Computed values

When Ruddlesden-Popper Sr2ZrO4 (I4/mmm) is calculated with PET-OMAD-S (machine-learned potential) (remark: without LO-TO splitting), the highest phonon wavenumber at q = 0 (without LO–TO splitting) is 588 cm-1.

When FeB-type TiSi (Pnma) (+3% uniaxial strain along [010], other dimensions held) is calculated with PBE (remark: without LO-TO splitting), the highest phonon wavenumber at q = 0 (without LO–TO splitting) is 416 cm-1.

When AlBN2 (R3m) (+0.5% biaxial strain in the (0001) plane) is calculated with PBE (remark: without LO-TO splitting), the highest phonon wavenumber at q = 0 (without LO–TO splitting) is 1005 cm-1.

We ran PBEsol on L12 NbRu3 (P = 5 GPa) (remark: without LO-TO splitting) and found that its highest phonon wavenumber at q = 0 (without LO–TO splitting) is 220 cm-1.